[PET-OMat-S (machine-learned potential)] Fe1 Mn1 Ni2 [P4mm, No. 99]: elastic constant C44 = 117.0 GPa, Poisson's ratio (Hill average) = 0.256, longitudinal speed of sound in a polycrystal = 5.244 km/s, transverse speed of sound in a polycrystal = 3.003 km/s, elastic Debye temperature = 445.5 K